Formula	Symmetry	System	Theory	Remark	ZPE-uncorrected E_bind(Ar_i–vacancy) with attraction taken as positive [eV]	Ar–vacancy binding energy (relative to interstitial Ar, positive for attraction, with r2SCAN ZPE correction) [eV]
hexagonal AlTi2C	P63/mmc	argon trapped by the titanium vacancy, Ar next to 5 Ti and 7 Al, one Al atom moved from its own site to a site of Ti	RPBE on rescaled r²SCAN geometries	not checked against measurements; the lone vacancy reconstructs, with one Al atom moved from its own site to a site of Ti	3.67	3.69
orthorhombic ZrSi2	Cmcm	argon trapped by the zirconium vacancy, Ar next to 10 Si	PBEsol on rescaled r²SCAN geometries	not checked against measurements	3.63	3.63